Crystal, Symmetry, measured, Method, Theoretical density [g cm⁻³], Atomization energy per atom [eV atom⁻¹], Density of states at the Fermi level [per eV per atom]
Ir, -, "density = 22420 kg/m³ (at STP), cohesive energy = 165 kcal/mol (fcc, latent heat of sublimation)", r²SCAN, 22.47, 7.12, 0.873
Ti6C5, C2/m, -, r²SCAN, 4.75, 6.95, 0.332